Simulation summary

At the HSE level, ordered Hf0.5Ti0.5Ni(0 1 0) (P21/m) (film thickness 7.9 Å) shows a work function of 4.06 eV.
At the GGA-PBEsol level, an isolated sheet of Se4SnZr (remark: doubtful) shows a VBM depth below vacuum of 5.47 eV.
According to MS-PBEl, an isolated sheet of As2STe2 (R-3m) (2-layer slab) has an E_vac − E_CBM of 3.92 eV.
At the GGA-PBEsol level, ordered In0.6Al0.2Ga0.2P0.2As0.8 (C2) shows a mean atomic volume of 25.4 Å^3/atom.
At the HSE level, Ca3Cu4Si2(0 1 0) (C2/m) (film thickness 8.0 Å) shows a DOS within ~0.2 eV of E_F of 0.405 states/eV per atom.
According to WC, a neutral Cd vacancy (VCd) in ordered Cd0.5Zn0.5S (P-4m2) (32-atom simulation cell) (remark: doubtful) has a net spin magnetization integrated over the cell of 0.437 μB and a maximum spin magnetic moment on a single atom of 0.065 μB.
At the vdW-DF2 level, HfIrNb2O8 (Cmmm) shows a DOS within ~0.4 eV of E_F of 0.151 states/eV per atom.
According to HSE12s, Ag2RaS4Sn(0 1 0) (I222) (film thickness 14.5 Å) (remark: doubtful: it includes the strain energy of another functional's geometry) has a surface energy per unit area of 0.23 J m-2.